Formula	Space group	System	Functional	Traction (at a rigid opening of 2.2 Å) [GPa]
cubic Al	Fm-3m, #225	cleavage fracture on a (111) plane decorated with Zn_Al substitutional defects, Γ_Zn = 3.63 nm⁻² (1 per 4 primitive 2D cells), cell charge q = 0, cleaved between atomic planes spaced by 2.30 Å	r²SCAN	2.36